Task: estimate the PBEsol result for In6AlSb7 in R3.
Answer: volume 33.8 Å³ per atom